Task: estimate the PET-OMAD-S (machine-learned potential) result for ordered Hf0.5Zr0.5N in No. 12 (remark: without LO-TO splitting).
Answer: maximum zone-center phonon frequency (no LO-TO splitting) 558 cm^-1

Q: What does PBEsol give for NbTaO5 in No. 26 (+1.2% biaxial strain parallel to (010)) (remark: without LO-TO splitting)?
A: The maximum zone-center phonon frequency (no LO-TO splitting) is 995 cm^-1.